First-principles data

## elementary step MoONCl2* + H* → MoONCl* + HCl* on β-Mo2N(001) with mixed Mo/N termination
optB88-vdW//rev-vdW-DF2 results
remark: this method puts whole depositions too far uphill
reaction energy at infinite separation of the adsorbed species: 1.94 eV